Within rev-vdW-DF2//r2SCAN+rVV10, SiF2 adsorbed on Si(100)-(2×1), with one Cl on each dimer atom (coverage 0.85 per nm², reacted: SiF2Cl (with Cl from the surface, on Si)) (remark: not checked against measurements; other products may be lower) is found to have a reactive adsorption energy from the gas (negative if exothermic) of -1.49 eV.